First-principles data

According to PBEsol, Ir substituting for Co in V6RuCo [Pm-3] (1 in 4) has a substitution energy E_sub of -1.21 eV.

At the PET-OMat-S (machine-learned potential) level, the point defect Se_As in orthorhombic Na3AlAs2 [Ibam, #72] (1 in 16) shows a substitution energy E_sub of -0.91 eV.

According to LDA, orthorhombic Si4C [Imm2, #44] has an electronic DOS in a window of about ±0.4 eV centered on the Fermi energy of 0.080 states/eV per atom.

At the r2SCAN level, the point defect Zn_Hg in orthorhombic Cu2HgGeS2Se2 [Fmm2, #42] (1 in 4) shows a substitution energy E_sub of -1.15 eV.